DFT results

Ag2Mg9Y3 (space group #71) was studied in r²SCAN, where its interband contribution to ε2 at 3 eV equals 8.8 and its interband contribution to ε2 at 5 eV equals 3.6.
Within r²SCAN, GaCr3C (space group #221) is found to have an interband contribution to ε2 at 3 eV of 20 and an interband contribution to ε2 at 5 eV of 14.
AgZr5Ge3 (space group #193) was studied in r²SCAN, where its interband contribution to ε2 at 0.5 eV equals 70, its interband contribution to ε2 at 0.75 eV equals 36, its interband contribution to ε2 at 1 eV equals 33, its interband contribution to ε2 at 1.25 eV equals 26, its interband contribution to ε2 at 1.5 eV equals 24 and its interband contribution to ε2 at 2 eV equals 20.
Within r2SCAN+rVV10, Y5PTe5 (space group C2/m) is found to have an interband contribution to ε2 at 0.5 eV of 1.9, an interband contribution to ε2 at 0.75 eV of 2.9, an interband contribution to ε2 at 1 eV of 4.5, an interband contribution to ε2 at 1.25 eV of 4.8, an interband contribution to ε2 at 1.5 eV of 2.6 and an interband contribution to ε2 at 2 eV of 2.9.